Formula & Symmetry & System & Theory & Result \\
\hline
Eu2PrZn2Al10 & Imm2 & - & PBE+U & a-axis lattice constant 4.312 Å; b lattice parameter 12.88 Å; c lattice constant 11.22 Å \\
WMoSe4 & P-6m2 & +2% biaxial strain in the (0001) plane & PBE+D3(BJ) & a-axis lattice constant 3.345 Å; c lattice constant 12.66 Å; D_calc 8.063 g/cm3; average nearest-neighbor distance 2.545 Å; shortest Mo–neighbor distance in the first coordination shell 2.541 Å; longest Mo–X distance (X = first-shell neighbor) 2.541 Å \\